Simulation summary

Crystal & Symmetry & Method & Elastic tensor component C44 [GPa] & VRH Poisson's ratio & Longitudinal wave speed c_L in a polycrystal [km s⁻¹] & S-wave velocity of the polycrystalline material [km s⁻¹] & Θ_D (elastic) [K] \\
\hline
rhombohedral Hg₂Zn₃Se₂Te₃ & #160 & PET-OMAD-S (machine-learned potential) & 16.07 & 0.331 & 3.321 & 1.670 & 183.1 \\